Calculated properties

Within r²SCAN, LiIBr₂ (P6₃/mmc, No. 194) (under uniaxial strain of +1% in the [11̄00] direction) is found to have an avg. transverse strain εT of -0.201 %.

Within r²SCAN, ordered In₀.₂₅Ga₀.₂₅Al₀.₅N (R3̄m, No. 166) (under uniaxial strain of -1% in the [0001] direction) is found to have an avg. transverse strain εT of 0.143 %.

1T-platinum ditelluride (under uniaxial strain of +0.5% in the [112̄0] direction) was studied in r²SCAN, where its avg. transverse strain εT equals -0.251 %.

Within r²SCAN, kagome iron monogermanide (under uniaxial strain of -1.2% in the [11̄00] direction) is found to have an avg. transverse strain εT of 0.268 %.